DFT results

α-SrTa2O6, (201) face by band alignment (HSE06, as a correction to r²SCAN) => barrier for electrons from cubic SiC by HSE06 1.96 eV, barrier for holes from cubic SiC by HSE06 0.64 eV, limiting barrier from cubic SiC by HSE06 at the most stable face 0.64 eV